Within DFT (r2SCAN), Cl migration by the interstitial mechanism in RuO2 (P42/mnm) (at rest Cl takes a site of O and pushes that atom out, at the highest saddle for diffusion in three dimensions, Cl next to 6 O and 3 Ru, host O displaced off the lattice sites) (remark: run without spin, though r2SCAN would give the crystal moments) is found to have a Cl vibrational energy ħω (lowest of three modes, frozen host lattice) of 29 meV, a Cl vibrational energy ħω (middle of three modes, frozen host lattice) of 44 meV and a ħω_max of the three Cl modes (fixed host) of 46 meV.